According to ωB97X-D3(BJ), gaseous CrCp(CO)(NO)⁻ (doublet, anion of: carbonyl(cyclopentadienyl)(nitrosyl)chromium) has a Hirshfeld spin population of the CO ligand of -0.20 and a Hirshfeld spin density on NO of -0.89.